First-principles data

Calculations on orthorhombic NiGe (Pnma) (+1.5% uniaxial strain along [010]) with r2SCAN+rVV10 (remark: doubtful) yield an E(ε) − E(0) of 0.787 meV per atom.
Calculations on ordered Mg0.8Zn0.2O (I4/m, tetragonal) (+1.5% (100) biaxial strain) with PET-MAD-S 1.6 (machine-learned potential) yield an E(ε) − E(0) of 4.193 meV per atom and a mean biaxial stress (tension positive) of 4.648 GPa.
Calculations on aluminum antimonide ((110)-plane biaxial strain: +2.4%, cell clamped out of plane) with WC yield an E(ε) − E(0) of 13.24 meV per atom and a mean biaxial stress (tension positive) of 2.843 GPa.
Calculations on quicklime (shear strain of +3.6% between the [110] and [001] directions) with r2SCAN-L yield an E(ε) − E(0) of 4.418 meV per atom and a σ_shear of 2.858 GPa.
With PET-OMat-S (machine-learned potential), we obtain for zinc-blende Sn0.5Ge0.5 (+1.5% (001) biaxial strain) an E(ε) − E(0) of 2.438 meV per atom and a mean biaxial stress (tension positive) of 0.894 GPa.
With r²SCAN, we obtain for Ba5Ta4O15 (P-3m1) (+3% biaxial strain in the (0001) plane) an E(ε) − E(0) of 21.41 meV per atom and a mean biaxial stress (tension positive) of 7.594 GPa.
With PBEsol, we obtain for InGa2Al2As5 (I-4m2, tetragonal) (-1.5% uniaxial deformation along [110]) an E(ε) − E(0) of 1.126 meV per atom and a tension-positive uniaxial stress of -0.994 GPa.
With LDA, we obtain for 2H-WS2 (P63/mmc) (+2.25% uniaxial strain along [11-20]) an E(ε) − E(0) of 6.167 meV per atom and a tension-positive uniaxial stress of 5.150 GPa.